DFT results

TbRu2GeC (space group Cmcm) | PET-OMat-S (machine-learned potential) | bulk modulus B 167 GPa
Au5Zn4Sn (space group P4/mmm) | vdW-DF3-opt2 (remark: doubtful: it includes the strain energy of another functional's geometry) | formation energy per atom -0.15 eV per atom
La2LuScO6 (space group P-6m2) | PBEsol | conduction-band effective mass 0.51 m₀
La3LuCo4Sn2 (space group Amm2), P = 1.5 GPa | BEEF-vdW | theoretical bandgap energy 0.00 eV
Ga5Al2P3Sb4 (space group R3m), under biaxial strain of +3% in the (0001) plane | HSE06 | theoretical bandgap energy 0.00 eV
Sc4Ir2Mg (space group R-3m) | r²SCAN | formation energy per atom -0.74 eV per atom
Y3C2 (space group R-3m), +1.6% equibiaxial strain in (11-20), other strain components zero | PBEsol | average DOS within approximately ±0.2 eV of the Fermi level 0.365 states/eV per atom | energy relative to the unstrained structure 4.181 meV/atom | mean in-plane stress (negative in compression) 1.988 GPa
Ta2Ir5RuGe4 (space group I4/mmm) | HSE06 | V/N 14.5 Å³ per atom